single molybdenum adatom at the B-type step edge, with its triangular microfacet, on palladium (111); DFT-PBEsol (remark: the adatom is metastable, as it's lower once it enters or rearranges the surface; the program warned about an electronic state; functionals disagree on its spin); distance to the nearest Pd atom (at the step's foot): 2.41 Å; Bader charge (at the step's foot): 0.90 e; magnitude of its Hirshfeld spin moment (at the step's foot): 0.00 μB